Calculated properties

When CrNpO4(OH)2 (space group P-1) is calculated with r²SCAN, the absolute local spin moment on Cr including SOC is 2.24 Bohr magnetons, the absolute local spin moment on Np including SOC is 0.31 Bohr magnetons and the net spin moment μS from a spin-orbit calculation is 2.95 μB per formula unit.
When BrEu2I3 (space group P3m1) is calculated with r2SCAN+rVV10, the absolute local spin moment on Eu including SOC is 6.89 Bohr magnetons and the net spin moment μS from a spin-orbit calculation is 13.96 μB per formula unit.
When Cu2U3O8(CO3)2(OH)2·4H2O (space group P-1) is calculated with r2SCAN+rVV10, the absolute local spin moment on Cu including SOC is 0.72 Bohr magnetons and the net spin moment μS from a spin-orbit calculation is 2.00 μB per formula unit.
We ran r²SCAN on AuPdPtV (space group P4mm) and found that its absolute local spin moment on V including SOC is 1.43 Bohr magnetons.
We ran r²SCAN on NaNiPuSe3 (space group Cmcm) and found that its absolute local spin moment on Ni including SOC is 1.07 Bohr magnetons and its absolute local spin moment on Pu including SOC is 4.26 Bohr magnetons.
We ran r2SCAN+rVV10 on Ce2SnAt2 (space group R-3m) and found that its absolute local spin moment on Ce including SOC is 1.01 Bohr magnetons.
We ran r²SCAN on F6PaPb (space group Fm-3m) and found that its absolute local spin moment on Pa including SOC is 0.75 Bohr magnetons and its net spin moment μS from a spin-orbit calculation is 0.95 μB per formula unit.
When Fe2Sb3 (space group R-3c) is calculated with r²SCAN, the absolute local spin moment on Fe including SOC is 2.46 Bohr magnetons.